First-principles data

Fe2Co3Ge (P-3m1), -1% uniaxial strain along [0001] by PBEsol+SOC → net spin moment 1.67 μ_B/atom
rhombohedral FeScO3 (R-3c) by revTPSS → net spin moment 0.85 μ_B/atom